Simulation summary

| formula | space group | functional | result |
|---|---|---|---|
| TiNF | P4/nmm | r2SCAN+rVV10 | elastic shear modulus 47 GPa; tensile modulus 116 GPa |
| WVKBr6 | P312 | r2SCAN+rVV10 | maximum on-site magnetic moment 2.51 Bohr magnetons; magnetic polarization J 0.00 T; energetic preference for ferromagnetism over the lowest-lying alternative ordering -8.3 meV per magnetic atom |
| MoLi2O4 | Pmn21 | DFT-PBE | magnetization M 0.0 μB/atom |
| Ta5Cu3Si4 | Cm | DFT-PBE | D_calc 11.01 g cm⁻³; energy relative to competing phases 79 meV/atom; cohesive energy per atom 6.18 eV atom⁻¹; electronic density of states at the Fermi level N(EF) 0.35 per eV per atom |